Crystal	Case	Method	Remark	Mixing enthalpy ΔH_mix with respect to In2GaSe3 and In2GaS3 in the same 2D structure [meV atom⁻¹]
GaIn2Se2S	freestanding sheet	PET-MAD-S 1.6 (machine-learned potential)	-	1.641
In4Ga2Se3S3	sheet	PBEsol	doubtful: it includes the strain energy of another functional's geometry	5.961